First-principles data

| compound | symmetry | system | theory | remark | energy of substitution [eV] |
|---|---|---|---|---|---|
| VPt7Ge2 (vanadium platinum germanide) | I4/mmm | W_V defect, 1 in 5 | SevenNet-l3i5 (machine-learned potential) | - | 1.34 |
| Mg2In9Sn | P4/mmm | Cu substituting for Mg, 1 in 4 | HSE | doubtful | 0.58 |
| SrRh2B2 (strontium rhodium boride) | Fddd | C_B defect, 1 in 12 | HSE | - | 1.61 |
| Cu2NiZnTe4 | I-42m | Se substituting for Te, 1 in 16 | LDA | doubtful: it includes the strain energy of another functional's geometry | -0.33 |
| Ti4Pt3NiGe4 (titanium platinum nickel germanide) | P-4m2 | Sb_Ge defect (4-fold site), 1 in 16 | HSE | doubtful: it includes the strain energy of another functional's geometry | 0.74 |
| HfTaCN | P3m1 | O_C defect, 1 in 9 | r2SCAN+rVV10 | - | -2.58 |
| AgCu2PS4 | Pmn21 | Se substituting for S (site 1 of 3), 1 in 16 | HSE | doubtful: it includes the strain energy of another functional's geometry | 0.29 |
| CuAlTe2 (copper aluminium ditelluride) | I-42d | Mo_Al defect, 1 in 8 | MS0 | doubtful: it includes the strain energy of another functional's geometry | 3.11 |